An ordered alloy with Cd substituting for 1 of 8 Al atoms in AlN [P6_3mc, hexagonal] (wurtzite structure, neutral Al7CdN8 cell of symmetry P3m1) was studied in r²SCAN (remark: good to about 1 Å³), where its volume difference from the pure host crystal per cadmium atom equals 10.0 Å³.